| Formula | Space group | System | Theory | Remark | Result |
|---|---|---|---|---|---|
| elementary step NH2* + * → NH* + H* on Al3Ta(110) with Al termination | - | - | r2SCAN+rVV10//rev-vdW-DF2 | the same calculation in rev-vdW-DF2 missed its lab check | activation barrier relative to the adsorbed reactant 1.56 eV |
| Cl_O in a-InGaZnO4 (cooling rate 3 K/ps) | - | at an O site originally bonded to Ga at 1.88 Å, Zn at 2.02 Å, Zn at 2.10 Å, In at 2.29 Å | HSE06 (relaxed in HSE06) | a learned potential made the glass; not checked against measurements; one site in one model; includes a lasting rearrangement of the glass | (+/−) transition level below the conduction band -0.93 eV |
| (010)-oriented freestanding β-Ga2O3 (C2/m) film 10 cation layers thick | - | indexed on a 12.2 × 3.0 × 5.8 Å cell, with 7 HF taken up on each face per 69 Å² cell | r2SCAN+rVV10 | not checked against measurements | average cation Bader charge in cation layer 1 from the surface (averaged over both surfaces) 2.07 e; average cation Bader charge in cation layer 2 from the surface (averaged over both surfaces) 1.97 e; average cation Bader charge in cation layer 3 from the surface (averaged over both surfaces) 1.96 e; average cation Bader charge in cation layer 4 from the surface (averaged over both surfaces) 1.95 e; average cation Bader charge in cation layer 5 from the surface (averaged over both surfaces) 1.95 e |
| amorphous In-Ga oxide (In:Ga = 1:2) | - | O atom (bonded to 3 Ga at 1.86 to 1.93 Å), defect-free, quenched sample 2 | r2SCAN with semicore states | such values missed their lab check; a learned potential made the glass | ¹⁷O quadrupole coupling C_Q (eQV_zz/h) 5.48 MHz |
| bare CoSi2(111), ending in a Si-Co-Si trilayer | - | surface Si atom (bonded to 3 Co and 2 Si, and to C of the adsorbate; level with the adsorbate-free surface's top heavy atom) beside intact adsorbed CF2, coverage 0.91 per nm² | r2SCAN ΔSCF on r2SCAN+rVV10 geometries | its lab check passed, but had no case like this; at best metastable, as a reacted form is lower | binding energy E_b of the silicon 2p3/2 level with respect to the Fermi energy after calibration to one experimental line 98.91 eV; ΔBE(Si 2p3/2) vs. the substrate peak -0.48 eV; Si 2p3/2 initial-state shift vs. the substrate line -0.43 eV; final-state component of the Si 2p3/2 CLS (referenced to the substrate line) -0.05 eV |
| process GeH2FCl(g) + e⁻ → GeH2F(g) + Cl⁺(g) + 2e⁻ | - | - | CCSD(T)//ωB97X-D3(BJ) | not checked against measurements | thermochemical threshold at 0 K 17.11 eV |
| hexagonal close-packed ruthenium | - | ruthenium-vacancy-assisted migration of ruthenium-site zinc, path: the lowest for long-range travel | PBEsol | a rival form or path lies close; this method missed its lab check | migration energy E_m at ΔV/V_0 = -1.5% (hydrostatic) 2.265 eV; migration energy E_m at ΔV/V_0 = +1.5% (hydrostatic) 2.152 eV; diffusion barrier at -2% equibiaxial strain in the (001) plane 2.336 eV; diffusion barrier at +2% equibiaxial strain in the (001) plane 2.022 eV; diffusion barrier for the most favourable orientation under uniaxial [100] loading, strain -1% 2.180 eV; diffusion barrier for the most favourable orientation under uniaxial [100] loading, strain +1% 2.143 eV |
| overlayer of Al2O3 on (001)-oriented In0.5Ga0.5As terminated by cations | - | model's 6 O atoms bonded to four Al in the amorphous Al2O3 in a stack | PBEsol on HSE06 geometries | atoms' shifts narrowly missed their lab check; one small model of the interface; the alloy is an ordered stand-in | ⟨ΔE_B⟩ of O 1s (initial state, zero at the mean line inside the amorphous Al2O3) -0.01 eV; initial-state O 1s XPS shift (minimum, referenced to the average peak position inside the amorphous Al2O3 film) -0.28 eV; maximum initial-state O 1s core-level shift relative to the mean line inside the amorphous Al2O3 0.34 eV |
| O vacancy with 2 Al in place of Hf and Zr beside it near the interface of orthorhombic Hf0.5Zr0.5O2(100) on amorphous SiO2 | - | 0.3 Å into the orthorhombic Hf0.5Zr0.5O2 from interface 1 | HSE06 | one site in one model; a hybrid's energy for a metal is a doubtful reference; not checked against measurements | passivation reaction energy (negative if exothermic) exchanging atoms with fcc Al, hcp Hf and hcp Zr (Fermi level at mid-gap of orthorhombic Hf0.5Zr0.5O2) 4.53 eV |
| orthorhombic TiSi2 (titanium disilicide) | Fddd | tungsten dopant on a titanium site (W_Ti) | RPBE on r2SCAN geometries | not checked against measurements | solution energy of W relative to bulk W and bulk Ti 0.53 eV |
| first intermediate in the aqueous cleavage of the Si-O bond of Si(OH)3-OH by HF | - | 2 further explicit waters, etchant at 1 mol/L, associative path; at this point: adduct | ωB97M-V/SMD//B3LYP-D4 | - | Wiberg bond index of the Si–O bond to the leaving group 0.61; IAO partial charge of the central Si 1.92 e; intrinsic atomic orbital (IAO) charge of the departing oxygen -0.85 e; Si–F Wiberg index for the newly created bond 0.47 |
| amorphous HfO2 on amorphous InGa3Zn2O8 | - | Hf atom (bonded to 7 O at 2.06 to 2.30 Å; 5.7 Å into the amorphous HfO2 from the interface) in a stack | HSE06 | one small model of the interface | q_IAO(Hf) in the ground state 1.58 e |
| amorphous SiO2 with 4.1 OH per nm² | - | reaction O-H* + Hf(OiPr)4 → O-Hf(OiPr)3* + iPrOH (Hf(OiPr)4 = tetraisopropoxohafnium) at a full inhibitor layer of bis(dimethylamino)dimethylsilane (bound by SiMe2(NMe2)2 + H* → SiC4H12N* + C2H7N; 2.1 per nm²), less one molecule per cell,, 1.45 nm² cell | ωB97M-V//r2SCAN+rVV10 | not checked against measurements; an unconfirmed saddle; one patch of a glass that a learned potential made; the reference layer relaxed to a lower form; the slab has a lower form | TS energy relative to separated reactants -1.14 eV; ΔE_TS = E_TS(with inhibitor) − E_TS(without inhibitor), best site on each surface 0.12 eV |
| diamond cubic silicon | - | substitutional rhodium dopant (Rh_Si), charge 0, spin 1/2, about C3v symmetry, nucleus: Si with 4 Si at 2.35 to 2.36 Å, 5.88 Å from the atom with the most spin, mean of 3 alike | r2SCAN on HSE06 geometries | sensitive to the k-mesh | Voronoi atomic spin population ρ 0.011 electrons |
| CH2CH2OH* → CH2CHOH* + H* on Ir(111) | - | - | harmonic transition-state theory on r2SCAN+rVV10//rev-vdW-DF2 | the same calculation in rev-vdW-DF2 missed its lab check on barriers | log₁₀ of the forward rate constant k_f (s⁻¹) at 200 °C 8.1; log₁₀ of the forward rate constant k_f (s⁻¹) at 300 °C 9.1; log₁₀ of the forward rate constant k_f (s⁻¹) at 400 °C 9.8; log10 of the site-normalized backward rate constant in s⁻¹ at unit coverages, 300 °C 5.7 |
| tetragonal TlCu4S3 | P4/mmm | r2SCAN structure | PBEsol + Boltzmann transport with a constant relaxation time | the same calculation in r2SCAN missed its lab check on Hall coefficients for a constant mean free path; so anisotropic that a polycrystal's value can lie far from the mean | low-field Hall coefficient R_0 for H ∥ a at T = 295 K 1.18 ×10⁻¹⁰ m³/C; low-field ordinary R_H (295 K, H ∥ c) 4.30 ×10⁻¹⁰ m³/C; ordinary Hall coefficient R_0 in the weak-field limit at 295 K, averaged over directions (negative for electron-like carriers) 2.22 ×10⁻¹⁰ m³/C |